Computed values

ZnGdCsPo$_3$ [#63] was studied in r²SCAN+rVV10, where its calculated band gap equals 1.3 eV. Within HSE, W$_4$LuNa$_5$O$_{16}$ [#88] is found to have a calculated band gap of 6.1 eV. Ga$_2$Au$_2$ZrGd [#187] was studied in r²SCAN, where its calculated band gap equals 0.0 eV. Within r²SCAN, In$_2$Pt$_2$Y [#129] is found to have a calculated band gap of 0.0 eV. RhCa$_2$N$_2$ [#139] was studied in HSE, where its calculated band gap equals 0.0 eV. BiK$_2$SbS$_4$ [#10] was studied in r²SCAN+rVV10, where its calculated band gap equals 1.3 eV. Within HSE, CsYVCl6 [P312] is found to have a calculated band gap of 4.2 eV. Al$_2$ScF$_9$ [#164] was studied in HSE, where its calculated band gap equals 9.3 eV. Rh$_8$YCa$_3$ [#160] was studied in r²SCAN, where its calculated band gap equals 0.0 eV. SnCrMnO$_6$ [#102] was studied in HSE, where its calculated band gap equals 2.2 eV. Rb$_2$TeS$_4$ [#12] was studied in r²SCAN+rVV10, where its calculated band gap equals 1.8 eV. SnIn$_2$MnO$_6$ [#148] was studied in HSE, where its calculated band gap equals 1.8 eV. Within r²SCAN+rVV10, BiSr$_4$SbO [#107] is found to have a calculated band gap of 1.3 eV. Within HSE, LiInSn2Br6 [R3] is found to have a calculated band gap of 2.4 eV. Within r²SCAN, Y2Cu3Ag [P4mm] is found to have a calculated band gap of 0.0 eV. U$_3$K$_4$O$_{10}$ [#65] was studied in HSE, where its calculated band gap equals 2.8 eV. ScYSr$_2$S$_4$ [#10] was studied in HSE, where its calculated band gap equals 0.0 eV. TiAgRbBr$_6$ [#149] was studied in HSE, where its calculated band gap equals 2.0 eV. Within HSE, HgLiRbF$_4$ [#11] is found to have a calculated band gap of 4.5 eV. Within HSE, TaCa$_2$Na$_3$O$_6$ [#12] is found to have a calculated band gap of 6.0 eV. Within HSE, VOHF [#19] is found to have a calculated band gap of 3.4 eV. Within HSE, C20H30Se [C2] is found to have a calculated band gap of 4.8 eV. Within HSE, Au$_2$PdMg [#119] is found to have a calculated band gap of 0.0 eV. BaSe$_2$ [#15] was studied in HSE, where its calculated band gap equals 1.6 eV.